vapor-phase conversion of RhCl(CO)2 and SiF4 into RhF(CO)2 and SiClF3 by exchange of ligands / transition-state theory with Eckart tunneling on PW6B95-D3(BJ)//ωB97X-D3(BJ) (remark: not checked against measurements; in ωB97M-V at 300 °C it's limited by the products' separation, so only an upper bound; overstated, as the saddle lies below the reactants) / log10 rate constant (cm3 molecule-1 s-1, 100 °C, high-P limit): -25.6 / log10 rate constant (cm3 molecule-1 s-1, 200 °C, high-P limit): -22.0 / log10 rate constant (cm3 molecule-1 s-1, 300 °C, high-P limit): -19.6 / log10 rate constant (cm3 molecule-1 s-1, 400 °C, high-P limit): -17.9